DFT results

- MnFe3C4 (Pmm2): r²SCAN density of states within about 0.2 eV of the Fermi energy 0.574 states/eV per atom
- Al2Te5 (C2/m), on the lattice of Tl2Te5: HSE06 density of states within about 0.2 eV of the Fermi energy 0.365 states/eV per atom
- Ge2Pt3Si2Zr (Pm, monoclinic): GGA-PBEsol density of states within about 0.2 eV of the Fermi energy 0.384 states/eV per atom, VRH shear modulus G 46.08 GPa, isotropic Young's modulus in the Voigt–Reuss–Hill (VRH) scheme 125.0 GPa, polycrystalline Poisson's ratio ν (Hill average) 0.356, vL (polycrystal) 4.373 km s⁻¹, aggregate shear-wave velocity VS 2.068 km s⁻¹
- Al4C2SeSn (P-6m2, hexagonal): MN15-L density of states within about 0.2 eV of the Fermi energy 0.122 states/eV per atom
- GaRh3 (Fm-3m, cubic): r²SCAN density of states within about 0.2 eV of the Fermi energy 0.822 states/eV per atom, average Fermi velocity 1.860 10⁵ m/s, near-EF spin polarization -36.78 %, maximum site-projected spin moment 0.850 Bohr magnetons
- Pt5SbSc (P4/mmm, tetragonal), at p = 4.5 GPa: HSE06 density of states within about 0.2 eV of the Fermi energy 0.086 states/eV per atom
- Au2CdLaZn2 (P-3m1, trigonal), +2.25% [11-20] uniaxial strain, lateral dimensions fixed: r²SCAN density of states within about 0.2 eV of the Fermi energy 0.517 states/eV per atom, strain-induced change in total energy 4.786 meV atom⁻¹, uniaxial stress (tension positive) 3.131 GPa
- CTa (P-62m, hexagonal): LDA density of states within about 0.2 eV of the Fermi energy 0.685 states/eV per atom
- La2Ir3CuGa4 (P-4m2), +2% biaxial strain in the (110) plane, other dimensions held: optPBE-vdW density of states within about 0.2 eV of the Fermi energy 0.726 states/eV per atom
- Cr5NbW4 (P4/mmm, tetragonal): r²SCAN density of states within about 0.2 eV of the Fermi energy 0.605 states/eV per atom, VRH shear modulus G 125.7 GPa, isotropic Young's modulus in the Voigt–Reuss–Hill (VRH) scheme 327.9 GPa, single-crystal elastic constant C11 517.3 GPa, single-crystal elastic constant C12 160.4 GPa, single-crystal elastic constant C13 162.9 GPa
- OZr2 (P4_2/mnm, tetragonal): HSE06 density of states within about 0.2 eV of the Fermi energy 0.362 states/eV per atom
- PdScSn2 (P4/nmm, tetragonal), at the lattice parameters of GdPdSn2: GGA-PBEsol density of states within about 0.2 eV of the Fermi energy 0.593 states/eV per atom
- Co2RuTa (I4/mmm, tetragonal), +1.6% (001) biaxial strain: LDA density of states within about 0.2 eV of the Fermi energy 0.958 states/eV per atom, average Fermi velocity 2.668 10⁵ m/s
- MgNi4Zn3 (P4/mmm, tetragonal), at the lattice parameters of MgPd4Zn3: r²SCAN+rVV10 density of states within about 0.2 eV of the Fermi energy 0.363 states/eV per atom
- Ag3Co2Cu4In (Amm2, orthorhombic): r²SCAN density of states within about 0.2 eV of the Fermi energy 0.428 states/eV per atom, near-EF spin polarization -25.56 %, maximum site-projected spin moment 1.869 Bohr magnetons
- Cd6LaSc (P4/mmm, tetragonal), +1.6% (001) biaxial strain: HSE06 density of states within about 0.2 eV of the Fermi energy 0.312 states/eV per atom
- Ag3Al3Co (R3m, rhombohedral): r²SCAN density of states within about 0.2 eV of the Fermi energy 0.339 states/eV per atom, maximum site-projected spin moment 1.706 Bohr magnetons
- Co2GaHf2Pt2Zn (P-4m2, tetragonal), at p = 1.5 GPa: GGA-PBEsol density of states within about 0.2 eV of the Fermi energy 0.649 states/eV per atom, near-EF spin polarization -20.69 %, maximum site-projected spin moment 0.950 Bohr magnetons
- B4Ta3 (Immm, orthorhombic), +3% shear, axes [100] and [001]: r²SCAN density of states within about 0.2 eV of the Fermi energy 0.246 states/eV per atom, strain-induced change in total energy 6.120 meV atom⁻¹, shear stress 6.283 GPa
- CoFeGaZr (F-43m, cubic): optPBE-vdW density of states within about 0.2 eV of the Fermi energy 0.227 states/eV per atom, average Fermi velocity 2.294 10⁵ m/s, VRH shear modulus G 87.84 GPa, isotropic Young's modulus in the Voigt–Reuss–Hill (VRH) scheme 224.8 GPa, single-crystal elastic constant C11 283.5 GPa, single-crystal elastic constant C12 112.8 GPa
- C2Mo2Ta (R-3m, rhombohedral): HISS density of states within about 0.2 eV of the Fermi energy 0.345 states/eV per atom
- AsNbTi (P4/nmm, tetragonal), at the lattice parameters of TiNbSb: AM05 density of states within about 0.2 eV of the Fermi energy 0.764 states/eV per atom
- Ir2NbRu (P4/mmm, tetragonal): HSE06 density of states within about 0.2 eV of the Fermi energy 0.385 states/eV per atom, average Fermi velocity 7.698 10⁵ m/s
- AuCuIn2Sb4 (P3m1, trigonal): BEEF-vdW (remark: doubtful) density of states within about 0.2 eV of the Fermi energy 0.484 states/eV per atom
- Ir2Ta (P6_422, hexagonal): r²SCAN density of states within about 0.2 eV of the Fermi energy 0.894 states/eV per atom
- Hf4ScTl5 (P4/mmm, tetragonal): TM (remark: doubtful: the cells may be in different spin or electronic states, so their differences needn't come from the stated change) density of states within about 0.2 eV of the Fermi energy 0.745 states/eV per atom
- CoMo4Nb5 (P4/mmm, tetragonal): AM05 density of states within about 0.2 eV of the Fermi energy 0.775 states/eV per atom
- CRhY (P4_2/mmc, tetragonal), at the lattice parameters of YCoC: PBEsol+SOC density of states within about 0.2 eV of the Fermi energy 0.483 states/eV per atom
- InLu5Ru4 (P4/mmm, tetragonal): HSEsol+SOC density of states within about 0.2 eV of the Fermi energy 0.425 states/eV per atom
- Fe2Ni4PdPt (P4/mmm, tetragonal): HSE06 density of states within about 0.2 eV of the Fermi energy 0.259 states/eV per atom, near-EF spin polarization -49.51 %, maximum site-projected spin moment 3.615 Bohr magnetons
- AgAuSc (P4/mmm, tetragonal): LAK density of states within about 0.2 eV of the Fermi energy 0.395 states/eV per atom
- BaSn2 (P6/mmm, hexagonal): rVV10+SOC density of states within about 0.2 eV of the Fermi energy 0.529 states/eV per atom